Simulation summary

According to HSE, near-interface trivalent germanium (two Ge back bonds, one O back bond), Al2O3 on Ge(001) (0.9 Å into the Ge from interface 1, the upper (001) face of Ge against Al2O3, total charge +1, reaction: Ge-H → bare Ge + H in a nearby bond) (remark: one path at one site in one model; the bonds that change differ from those named; an end point may not be fully relaxed; not checked against measurements) has a final-state energy relative to the neutral passivated site and a hole at the Ge valence-band maximum of 0.69 eV.